Computed values

| Crystal | Case | Method | Remark | Core-level C 1s binding energy (from the vacuum level of the adsorbate-free surface, calibrated to one measured line) [eV] |
|---|---|---|---|---|
| hydroxylated (001) surface of monoclinic HfO₂ with 7.6 bridging OH groups per nm² | C atom (in C6H17HfN2O; bonded to 3 H and N; one of 2 alike) of the adsorbed product of the step O-Hf(NEtMe)3* + H2O → O-Hf(NEtMe)2(OH)* + HNEtMe (earlier: Hf(NEtMe)4 binds at O-H and loses NEtMe as HNEtMe), 0.95 nm⁻² coverage | HSE06 ΔSCF on r2SCAN+rVV10 geometries | its lab check passed, but had no case like this; the product may have lower forms | 290.30 |